Calculated properties

Compound	Space group	System	Functional	Remark	Result
amorphous indium gallium zinc oxide with an atomic ratio of In:Ga:Zn = 2:1:3	-	O atom (bonded to 2 In and 1 Ga at 1.87 to 2.15 Å), defect-free, quenched sample 1	r2SCAN with semicore states	such values missed their lab check; a learned potential made the glass	electric quadrupole coupling constant C_Q of the O-17 nucleus 4.19 MHz
N-doped Pca2₁ HfO₂ with N substituting on 3.12% of the anion sublattice and compensating O vacancies on 1.56% of O sites	-	stress-free, Hf32O61N2 cell, uniform polarization reversal with the polar and spacer layers swapping roles	HSE06 on r2SCAN+rVV10 geometries	not checked against measurements; may be too low, as this method's own top may lie elsewhere; another path to the same state is lower	barrier height for polarization switching 73.6 meV per formula unit
amorphous porous organosilicate (SiCOH) with a 2:3 molar ratio of methyl groups to silicon (Si₂₇C₁₈O₄₅H₅₄ structural model)	-	one triplet O2 molecule	transition-state theory on PBE0-D3(BJ) on r2SCAN+rVV10 geometries	not checked against measurements; the glass is a bond-switching model; the search can miss sites where the gas takes an electron or reacts; may be far too high, as there is hardly a barrier; uncertain by an order of magnitude or more; a real film may be far more permeable; in some cells the top is approximate, as no saddle converged, or a lower path may be missing	log10 of the permeation coefficient in mol/(m·s·Pa) (low-pressure limit, 25 °C, median of 5 cells) -11.2; log10 of the permeation coefficient in mol/(m·s·Pa) (low-pressure limit, 200 °C, median of 5 cells) -11.7; log10 of the permeation coefficient in mol/(m·s·Pa) (low-pressure limit, 400 °C, median of 5 cells) -11.9
(213̄1) twin in hcp Ru doped with B at the boundary	-	one solute atom per 0.93 nm²	r2SCAN meta-GGA	not checked against measurements; the host has moments that may be an artifact	FS segregation energy with the solute in its most stable site on either fracture surface, interstitial site in bulk Ru as zero (negative = bound) -1.82 eV
aqueous cleavage of the Si-O bond of SiF2-O in the ring SiF2O(SiH2O) (a cluster model of strained SiO2) by acid hydrolysis with H3O⁺	-	3 further explicit waters, etchant at 1 mol/L, associative path	ωB97M-V/SMD//B3LYP-D4	this method missed its lab check; the change with temperature is unreliable; rough, as its top isn't a saddle; probably too high, as the hydronium must stay beside the bond	ΔG‡ at 80 °C (maximum rise in G from the reactants or any prior minimum) 46.9 kJ/mol; log₁₀(k_TST/s⁻¹) per bond (80 °C, [etchant] = 1 M) 5.9; ΔG‡ at 160 °C (maximum rise in G from the reactants or any prior minimum) 60.7 kJ/mol; log₁₀(k_TST/s⁻¹) per bond (160 °C, [etchant] = 1 M) 5.6
Si dangling bond (backed by three O) with added OH near the interface of SiO2 on Si(110)	-	4.3 Å into the amorphous SiO2 from interface 2	r2SCAN meta-GGA	one site in one model; shallow levels aren't counted; a lower structure may be missing	charge state stable for all Fermi levels in the Si band gap 0.00 e
W self-adatom on W(211)	-	-	transition-state theory on RPBE with PBEsol's prefactor	the same calculation in r2SCAN+rVV10 missed its lab check on barriers	surface-diffusion hop rate per path, second-lowest-barrier direction, 25 °C 9.5e-37 s⁻¹; surface-diffusion hop rate per path, second-lowest-barrier direction, 100 °C 4.9e-27 s⁻¹; surface-diffusion hop rate per path, second-lowest-barrier direction, 250 °C 5.8e-16 s⁻¹; surface-diffusion hop rate per path, second-lowest-barrier direction, 400 °C 8.1e-10 s⁻¹
Mo	Im3̄m	H interstitial at the 1/2⟨111⟩ screw dislocation, Burgers vector 1/2⟨111⟩, line along ⟨111⟩, one defect per 8.1 Å of line	DFT (PBEsol)	the same calculation in r2SCAN missed its lab check in other metals	dislocation binding energy E_b (E_b > 0 means attraction) 0.50 eV
an O vacancy holding two H in amorphous InGaZnO4	-	Fermi level at the conduction band minimum, against ½O2 and ½H2	DD-PBE0	a learned potential made the glass; not checked against measurements	standard deviation of the defect formation energy across sites (q = +2) 0.41 eV
substitutional Al on Rh sites at the RhAl(110)/O-terminated α-quartz SiO₂(0001) coincidence interface	-	substituting on the most compressed Rh site, one antisite atom per 1.25 nm², matched at 10:6 surface cells, rotated by 0°, SiO2 strained by 0.9% and -1.1%	r2SCAN meta-GGA	not checked against measurements; an idealized interface, with no sites tried inside the SiO2; the partner has distorted	solute binding energy relative to a substitutional site in bulk RhAl, negative if bound -1.25 eV
Rh	Fm3̄m	unsupported (111) film with a thickness of 0.66 nm, made, 3 atomic layers, with 8 O atoms/nm² adsorbed in an ordered layer on the top face	RPBE on rescaled r2SCAN geometries	functionals differ widely on its moments	electronic density of states D(E_F) per atom of the conducting material 1.75 states/(eV atom)
the reaction CH3NC(CH3)NC* → CH3CNCH3* + CN* on Al/Rh-terminated RhAl(110)	-	-	rev-vdW-DF2	not checked against measurements	ΔE of reaction with adsorbates at infinite separation -0.07 eV
amorphous Ta2O5 with 4.7 OH per nm², carrying the product of O-H* + Ru(tmm)(CO)3 → O-Ru(CO)3(tmm·H)*	-	H2 adsorbed, 1.27 nm² cell	r2SCAN+rVV10	one patch of a glass that a learned potential made; the slab has a lower form	nearest-neighbor distance from the molecule's H to surface O 2.71 Å; sum of the Bader net atomic charges over the adsorbed molecule 0.00 e
atomic H on the Si-terminated C54-TiSi2(111) surface	-	axes a < b < c, 1.5 H atoms/nm², most stable site	r2SCAN+rVV10 on rescaled rev-vdW-DF2 geometries	the same calculation in rev-vdW-DF2 missed its lab check on pure metals; the clean surface is partly reconstructed	chemisorption energy of hydrogen (reference: 0.5 H₂ gas, exothermic negative) -0.32 eV
a-MgSiO₃	-	reaction Si-O + NH3 → Si-NH2 + H-O of one molecule with one Si-O bond, at one 1.61 Å bond picked as typical, with the attacked Si bonded to 4 O, and the leaving O to 1 Si and 3 Mg at angles of 82°, 99° and 113° to the bond, in the product	r2SCAN+rVV10	a learned potential made the glass; other bonds change too; the attacked bond doesn't fully break	Si–O distance for the scissile bond (attacked to departing atom) 1.74 Å; r(Si_attacked–N_molecule) 1.70 Å; distance between the attacking molecule's nitrogen and the transferring hydrogen 3.70 Å; r(leaving O···transferred H) 1.03 Å
a free-standing (001) film of 6 cation layers cut from polar orthorhombic (Pca21) Hf0.5Zr0.5O2	-	polar axis c, Hf and Zr in alternate planes, 1×2 cell, with 2 × (OH⁻ added on the positive face and H⁺ added on the negative face) per 53 Å² cell	HSE06 on r2SCAN+rVV10 geometries	not checked against measurements; sensitive to the arrangement of H; the k-mesh can miss a band edge	depth of the bulk conduction band minimum below the vacuum level of the positive polar face 1.80 eV; electron affinity (EA) based on the bulk conduction band edge, on the face with negative polarisation charge 0.75 eV
quartz (SiO₂)	P3₂21	Mg atom occupying a Si lattice site, net spin 1 μB at charge +1 and 0 μB at charge 0	r2SCAN meta-GGA	it has rearranged away from the named sites; the same atoms are lower as another defect; the spin is unsure	mass-weighted lattice relaxation ΔQ between the +1 and 0 charge states 2.42 amu^½ Å; largest atomic displacement between the +1 and 0 charge states 0.27 Å
amorphous Al₂O₃ surface bearing 7.2 OH groups per nm²	-	reaction MoCl5 → MoCl4* + Cl* at a full inhibitor layer of dichlorodimethylsilane (bound by SiMe2Cl2 + H* → SiC2H6Cl* + HCl; 3.6 per nm²), less one molecule per cell,, 1.11 nm² cell, gas at 10 Pa	transition-state theory on optB88-vdW//r2SCAN+rVV10	not checked against measurements; one patch of a glass that a learned potential made; the slab has a lower form; with estimated vibrations	log10[k(400 °C)/s⁻¹] for the adsorbed precursor state reacting 0.6
the third transition state in the aqueous cleavage of the Nb-O bond of NbO(OH)2-ONbO(OH)2 (a cluster model of Nb2O5) by HCl	-	3 further explicit waters, etchant at 1 mol/L, its parts already together, a path on which the metal first binds the new group; at this point: Nb-O breaks	B3LYP-D4/C-PCM	-	r(Nb–O_leaving) 3.019 Å; absolute value of the imaginary frequency 79 1/cm
a free-standing (101) film of 6 cation layers cut from tetragonal (P42/nmc) HfO2	-	indexed on a 3.6 × 3.6 × 5.2 Å cell, bare, doped with 2 La for Hf and 1 O vacancy per 45 Å² cell, dopants in the second cation layer	one-shot HSE06 on r2SCAN+rVV10 orbitals and geometries	the same calculation in r2SCAN+rVV10 missed its lab check; the doped film is only metastable; includes the doped film's leaving its phase with the dopants in the middle	E_seg(La) relative to mid-slab sites (negative if the segregated site is preferred) 0.274 eV per La
gas-phase protolysis Rh(CH2CHCHCH2)Cp + N2H4 → Rh(CH2CHCHCH2)(NH2NH) + CpH	-	-	PW6B95-D3(BJ)//ωB97X-D3(BJ)	the same calculation in ωB97M-V missed its lab check on activation energies	enthalpy of activation at 298 K (singlet pathway, from separated reactants) 144.6 kJ/mol
gaseous AlCl2(OPh)	-	name: dichloro(phenoxo)aluminium	B2GP-PLYP-D3(BJ)//ωB97X-D3(BJ)	not checked against measurements	vertical ionization potential 8.72 eV; adiabatic ionization energy 8.37 eV; adiabatic electron affinity E_ea 1.24 eV; VDE (anion) 2.73 eV
CH2OH adsorbed on Al/Ir-terminated IrAl(110)	-	-	rev-vdW-DF2	this method missed its lab check	formation energy referenced to gas-phase CH₄, H₂O and H₂ 0.71 eV
hydroxylated monoclinic ZrO2(-111), with 4.5 bridging OH per nm²	-	bis(ethylcyclopentadienyl)ruthenium adsorbed on a full inhibitor layer of ethanol (bound by EtOH + OH* → C2H5O* + H2O; 4.5 per nm²), less one molecule per cell,, 1.33 nm² cell	r2SCAN+rVV10	not checked against measurements	adsorption energy for molecular (undissociated) adsorption, negative if favorable -0.91 eV
surface reaction H₂* + Cl* → HCl* + H* on the Co/Si-terminated CoSi₂(110) surface	-	-	harmonic transition-state theory on optB88-vdW//rev-vdW-DF2	the same calculation in rev-vdW-DF2 missed its lab check on barriers	log10 of the forward rate constant in s⁻¹ at 200 °C, per site at unit coverages 1.2; log10 of the forward rate constant in s⁻¹ at 300 °C, per site at unit coverages 3.2; log10 of the forward rate constant in s⁻¹ at 400 °C, per site at unit coverages 4.6; log10 of the site-normalized backward rate constant in s⁻¹ at unit coverages, 300 °C 10.4
amorphous indium gallium zinc oxide with an atomic ratio of In:Ga:Zn = 1:1:4	-	Zn atom (bonded to 4 O at 1.86 to 2.12 Å), defect-free, quenched sample 2	r2SCAN meta-GGA	such values missed their lab check; a learned potential made the glass	⁶⁷Zn quadrupolar coupling constant C_Q 34.2 MHz; η_Q 0.67
single Pt atom on free-standing graphene with a six-atom vacancy (one ring removed) whose 6 edge atoms are each terminated by one H	-	-	r2SCAN+rVV10	not checked against measurements	penetration barrier through the sheet from the landing site 0.99 eV
cleavage of the Zr–O bond by aqueous Cl⁻ in the Zr(OH)₃-OZr(OH)₃ cluster model of ZrO₂	-	3 further explicit waters, etchant at 1 mol/L, a path on which the metal first binds the new group	PBE0-D3(BJ)/SMD//B3LYP-D4	this method missed its lab check; the metal has fewer neighbors than in many solids, so may react far more easily than its film; the metal may hold too few waters; ωB97M-V's barriers on metals are below measured ones; forms with a further bridge, which can be much lower, were left out	ΔG‡ at 25 °C (maximum rise in G from the reactants or any prior minimum) 44.9 kJ/mol; log₁₀(k_TST/s⁻¹) per bond (25 °C, [etchant] = 1 M) 4.9
ZnO (P63mc) at a doping level of 2.6×10²¹ cm⁻³ (6.25% substitution of Zn by Nb)	-	periodic array of neutral dopants, at the undoped r2SCAN lattice, no spin-orbit coupling	r2SCAN meta-GGA	the same calculation in HSE06 missed its lab check	calculated carrier-induced bandgap shift at matched electron density (undoped host, uniform neutralising background) -0.057 eV; blue shift of the absorption edge of the undoped host at the same electron concentration in jellium 1.958 eV; electron effective mass from the plasma frequency (undoped host in jellium, same n) 0.583 m_0; unscreened plasma frequency of the undoped host with the same number of electrons in a jellium background 2.50 eV
amorphous Si₃N₄ surface with 4.3 NH₂ nm⁻² and 4.3 NH nm⁻²	-	reaction [C11H19O2]* + Ru(EtCp)2 → EtCp* + [C11H19O2]Ru(EtCp) (Ru(EtCp)2 = bis(ethylcyclopentadienyl)ruthenium) at a full inhibitor layer of 2,2,6,6-tetramethyl-3,5-heptanedione (enol) (bound by Hthd + NH2* → C11H19O2* + NH3; 1.7 per nm²), less one molecule per cell,, 1.16 nm² cell	optB88-vdW//r2SCAN+rVV10	not checked against measurements; from a constrained structure, not a true saddle; its edge-sharing tetrahedra may be unusually reactive; one patch of a glass that a learned potential made; the reference layer relaxed to a lower form; the slab has a lower form	apparent barrier (transition state vs. separated reactants) 5.93 eV
gaseous Rh(allyl)⁺	-	doublet, cation of: (allyl)rhodium	ωB97X-D3(BJ)	-	Hirshfeld partial charge on rhodium 0.68 e; net Hirshfeld charge on the allyl ligand 0.32 e; Hirshfeld spin population on the Rh atom 1.01; Hirshfeld spin population on the allyl ligand -0.01
the reaction AlI3* → AlI2* + I* on Al-terminated θ-CuAl2(001)	-	-	harmonic transition-state theory on RPBE//rev-vdW-DF2	an earlier saddle may be higher; no saddle was found on the path	log10(k_f/s⁻¹) at 200 °C 10.9; log10(k_f/s⁻¹) at 300 °C 11.5; log10(k_f/s⁻¹) at 400 °C 11.9; log10 of the site-normalized backward rate constant in s⁻¹ at unit coverages, 300 °C 11.3; log₁₀ of the surface reaction probability per collision from the gas phase at 300 °C 0.0